First-principles data

Q: What does r2SCAN with HSE06 band edges give for Mg on Cu's site in Cu2GeS3 in Imm2 (in the growth that favours it most) (remark: further charges may be stable)?
A: The defect formation energy at mid-gap is 0.71 eV.

Task: estimate the DFT (r2SCAN) result for the neutral O vacancy in Ba₃SrNb₂O₉ in P6₃/m, no. 176 (6h site at (0.48, 0.04, 0.25), O-rich conditions).
Answer: unrelaxed E_form 6.07 eV and net moment change 0.0 μB

Task: estimate the DFT (r2SCAN) result for a (101)-oriented alpha-zinc diphosphide surface in P4₃2₁2, no. 96 (ZnP termination above P).
Answer: direction-averaged surface stress (tensile positive) 1.0 N/m

Q: What does DFT (r2SCAN) give for the (101) surface of cotunnite-type CaH2 in Pnma (ending in CaH over H)?
A: The Δz of surface H (positive away from the slab center) is 0.23 Å and the Δz of surface Ca (positive away from the slab center) is -0.25 Å.

Q: What does r2SCAN with HSE06 band edges give for the O vacancy in Y₂ZnO₄ in C2/m, no. 12 (4i site at (0.08, 0, 0.65), under the growth conditions most favorable for the defect) (remark: further charges may be stable)?
A: The defect formation energy at mid-gap is 0.30 eV.

Task: estimate the hybrid DFT (HSE06) result for the (01-15) surface of Ca4GeSi in R-3m (ending in Ca over Si, from the bulk band edges).
Answer: IP 3.72 eV

Q: What does DFT (r2SCAN) give for the (100) surface of LiAlCl4 in P21/c (ending in Cl over Cl and Al, from the bulk band edges)?
A: The electron affinity χ is 2.57 eV.

Task: estimate the r2SCAN+rVV10 result for a (011)-oriented C₁₃H₁₀CdFNO₅ surface in P-1, no. 2 (O termination above 2 H, from the bulk band edges).
Answer: electron affinity χ 3.38 eV